Calculated properties

| Formula | Space group | System | Theory | Remark | Lowest resonant phonon-scattering frequency (sharp or broad, from the scattering phase shifts) [THz] |
|---|---|---|---|---|---|
| 4H-SiC | P63mc | Zn on C's site, 4H polytype, hexagonal (h) C site, neutral, 2 unpaired electrons | r2SCAN + T-matrix | not checked against measurements; leaves out scattering by the defect's spin or reorientation | 3.9 |